First-principles data

VASP (PBEsol) gives ZnTe, doped with 10^19.35 cm⁻³ As, grown at 1000 °C with anion share 0.35 a log10 of the hole concentration in cm⁻³ of 19.36, an EA − EV of 0.0447 eV, a log10(compensating charge concentration [cm^-3]) of 14.42 and a solute supersaturation Δμ of -0.577 eV.
r2SCAN gives La3Ru (Pnma) a cell volume per atom of 31.2 Å^3/atom.
r2SCAN+D4 gives lanthanum oxide bromide (P4/nmm) a formation energy of -3.33 eV per atom.
r2SCAN predicts that ThGe2 (Cmcm) has a net spin moment of 0.00 μB/atom.